Calculated properties

1. a-SiO$_2$ slab with 4.1 surface OH per nm², reaction [C2H3O2]* + HfCp(NMe2)3 → NMe2* + [C2H3O2]Hf(C5H5)(NMe2)2 (HfCp(NMe2)3 = (cyclopentadienyl)tris(dimethylamido)hafnium) at a full inhibitor layer of acetic acid (bound by AcOH + OH* → C2H3O2* + H2O; 3.4 per nm²), cell footprint 1.45 nm², gas pressure set to 10 Pa: transition-state theory on optB88-vdW//r²SCAN+rVV10 (remark: not checked against measurements; an unconfirmed saddle; one patch of a glass that a learned potential made; the slab has a lower form; with estimated vibrations) log10 of the first-order rate constant for reaction of the adsorbed species, in s⁻¹, at 250 °C 0.7